{"formula": "Na2LiWO3F3", "sg": "R3", "xc": "AK13", "mean high-frequency relative permittivity": 2.289, "mean long-wavelength refractive index": 1.513, "optical birefringence (extraordinary minus ordinary)": -0.100}
{"formula": "Pb2Cs2O3", "sg": "I213", "xc": "MACE-MPA-0 (machine-learned potential)", "mean atomic volume [Å3/atom]": 28.0}
{"formula": "Ni2AuGa", "sg": "Fm-3m", "xc": "DFT-PBEsol", "lowest zone-center optical phonon frequency (negative if imaginary) [cm^-1]": 150.4}
{"formula": "CdHgZn2S4", "sg": "Cm", "case": "+1.5% uniaxial strain along [010], other dimensions held", "xc": "DFT-PBEsol", "remark": "doubtful", "mean high-frequency relative permittivity": 7.056, "mean long-wavelength refractive index": 2.656}
{"formula": "HfRuIBr5", "sg": "Cm", "xc": "r²SCAN+D3(BJ)", "highest phonon frequency at q = 0 for the cell used in the calculation [cm^-1]": 248.1}
{"formula": "CoIrRuTa", "sg": "Pmmm", "xc": "DFT-HSE06", "remark": "doubtful: it includes the strain energy of another functional's geometry", "formation enthalpy [eV atom⁻¹]": -0.32}
{"formula": "Ga7P2As2Sb3", "sg": "R3m", "xc": "DFT-PBEsol", "shear modulus (VRH average) [GPa]": 37.94, "Hill-averaged Young's modulus [GPa]": 94.66, "C11 [GPa]": 118.1, "C12 [GPa]": 36.37, "C13 [GPa]": 30.74, "C33 [GPa]": 130.7}
{"formula": "Mo2W", "sg": "P-1", "case": "-3% biaxial strain in the (010) plane", "xc": "PET-MAD-S 1.6 (machine-learned potential)", "remark": "without LO-TO splitting", "highest phonon wavenumber at q = 0 (without LO–TO splitting) [cm^-1]": 241}